Simulation summary

aqueous [In(C2H5O7P2)(OH)(H2O)3]⁻, octahedral, singlet, ligand bound by 2 phosphoryl O, protonated at alcohol O and phosphoryl O; ligand, in any protonation state: 1-hydroxyethane-1,1-diphosphonate | B3LYP-D4/C-PCM with no outer waters | shortest bond length from In to the ligand's phosphoryl O 2.137 Å | longest bond length from In to the ligand's phosphoryl O 2.201 Å | bond length from In to hydroxide 2.060 Å | shortest bond length from In to water 2.255 Å | longest bond length from In to water 2.290 Å